DFT results

Ga₅C₃N (#186), lattice fixed to that of Al₅C₃N
functional: evGW0@r2SCAN
theoretical band gap: 1.62 eV

Pb₂O₃ (#14), at 16 GPa
functional: r2SCAN+SOC
theoretical band gap: 1.29 eV

YCuAl (#189)
functional: HSE03+SOC
theoretical band gap: 0.00 eV

AgMg₂GaO₄ (#121), [001], [100] shear strain component = +3.38%
functional: HSE06 hybrid DFT
theoretical band gap: 2.44 eV

Mg₈Se₅S₃ (#139)
functional: HSE06@PBE
theoretical band gap: 2.94 eV

Lu₂Ga (#139), lattice fixed to that of Y₂Ga
functional: AM05
theoretical band gap: 0.00 eV

Fr₃Cs₃H₂F₄ (#12)
functional: r2SCAN meta-GGA
theoretical band gap: 3.28 eV

In5P2N2Sb (Cm)
functional: HISS
theoretical band gap: 0.00 eV

SrAu₂Al (#166)
functional: HSE06 hybrid DFT
theoretical band gap: 0.00 eV

MnAs₂ (#58)
functional: DFT-LDA
theoretical band gap: 0.00 eV

NiAs-type BaO (#194), biaxially strained by -3% in the (112̄0) plane, cell otherwise fixed
functional: MGGAC
theoretical band gap: 3.02 eV
measured: unstrained BaO (rocksalt, Fm-3m): band gap = 4.0 eV

AuGaS₂ (#122)
functional: r2SCAN meta-GGA
theoretical band gap: 0.36 eV